First-principles data

When Mo thermal ALD on Mo(110) with Mo(C₆H₆)₂ as the precursor and CH₃CH(CH₃)OH as the co-reactant (doses: 10 Pa for 2 s then 100 Pa for 10 s, with 5 s purges) is calculated with a mean-field microkinetic model on RPBE//rev-vdW-DF2 (worse than guessing on published processes) (remark: this model missed its lab check; the model has no sink for the precursor's carbon, so any that stays limits growth; no growth of Mo, with solid Mo2C favoured; that may be false, as this functional puts deposition too far uphill; the precursor alone deposits more if its residues can form a compound), the net areal density of Mo atoms added per cycle at 300 °C is 0.00 atoms/nm² and the net areal density of Mo atoms added per cycle at 400 °C is 0.00 atoms/nm².